First-principles data

Q: What does r²SCAN+rVV10 give for I4/mmm Ba3In2O6(001) on Amm2 BaTiO3(010), fit 2?
A: The work of separation is 0.723 J/m², the shortest distance across is 2.64 Å and the interface dipole is -0.511 eV.

Q: What does r²SCAN+rVV10 give for cubic RbCaF₃(100) with a tetragonal Pd₄S(001) overlayer (remark: this method failed a lab check: work of separation)?
A: The work of separation is 0.670 J/m².

Task: estimate the r²SCAN+rVV10 result for tetragonal Mn₃Ga(001) with a cubic Pt(100) overlayer.
Answer: work of separation 6.25 J/m², shortest distance across 2.66 Å and contact potential 1.59 eV

Q: What does r²SCAN+rVV10 give for Fm-3m HfO2(111) on I4/mmm Ba2ZrO4(001)?
A: The work of separation is 0.995 J/m², the shortest distance across is 1.98 Å and the interface dipole is 2.65 eV.

Task: estimate the r²SCAN+rVV10 result for rhombohedral KLaTe₂(0001) with a cubic Au(110) overlayer, lattice match 3 (remark: this method failed a lab check: work of separation).
Answer: work of separation 0.359 J/m²

Q: What does r²SCAN+rVV10 give for Pm-3m Ba3SnO(100) on Pnma Sb2Se3(100) (remark: this method failed a lab check: work of separation)?
A: The work of separation is 1.52 J/m².

Q: What does r²SCAN+rVV10 give for orthorhombic Ba₂ZnAs₂(010) with a W(110) (Im3̄m) overlayer (remark: this method failed a lab check: work of separation)?
A: The work of separation is 1.51 J/m².

Q: What does r²SCAN+rVV10 give for tetragonal MnGa(001) with a hexagonal Os(0001) overlayer, lattice match 3?
A: The work of separation is 4.90 J/m² and the shortest distance across is 2.52 Å.